amorphous InGaZnO4 generated with a cooling rate of 270 K/ps, O atom (bonded to 2 In and 2 Zn; 3.73 Å from the defect) at an O vacancy holding one H (charge -1; as H on metal; the missing O was bonded to 1 In, 1 Ga and 2 Zn; nearest metals Zn at 1.8 Å, In at 2.0 Å, Ga at 2.2 Å, Zn at 2.3 Å and In at 3.4 Å) by HSE06 on r2SCAN geometries (remark: such values missed their lab check; a learned potential made the glass; it may ionize in a larger cell; metals trap two of the electrons, and in HSE06 such forms are almost never as stable as charge +1; includes a lasting rearrangement of the glass; the sign means little, as η is near 1) -> quadrupole coupling C_Q of ¹⁷O 2.81 MHz